With r²SCAN, we obtain for an O atom (bonded to 1 In and 2 Zn at 1.86 to 2.05 Å) in amorphous InGaZnO4 of low density (5.24 g/cm³) (defect-free, quenched sample 3) (remark: such values missed their lab check; a learned potential made the glass) an electric quadrupole coupling constant C_Q of the O-17 nucleus of 4.42 MHz and an asymmetry parameter of the nuclear quadrupole interaction of 0.24.